G0W0@ωB97X-D3(BJ)//ωB97X-D3(BJ) run on gaseous SiCl3(OH), name: trichloro(hydroxy)silane (remark: not checked against measurements) finished: vertical ionization energy from occupied level 11 (counted from the HOMO, degenerate levels as one) = 25.7 eV, vertical ionization energy from occupied level 12 (counted from the HOMO, degenerate levels as one) = 26.6 eV, vertical ionization energy from occupied level 13 (counted from the HOMO, degenerate levels as one) = 32.7 eV
G0W0@ωB97X-D3(BJ)//ωB97X-D3(BJ) run on gaseous Si2HCl5, name: pentachlorodisilane (remark: not checked against measurements) finished: vertical ionization energy from occupied level 11 (counted from the HOMO, degenerate levels as one) = 25.6 eV, vertical ionization energy from occupied level 12 (counted from the HOMO, degenerate levels as one) = 26.4 eV